Calculated properties

When YPdGeSi (Cmcm, No. 63) is calculated with PET-OMat-S (machine-learned potential), the shear modulus (Hill average) is 28.83 GPa, the Young's modulus (Hill average) is 78.80 GPa, the Poisson's ratio (Hill average) is 0.367, the longitudinal speed of sound in a polycrystal is 4.591 km/s, the transverse speed of sound in a polycrystal is 2.105 km/s and the elastic Debye temperature is 265.2 K.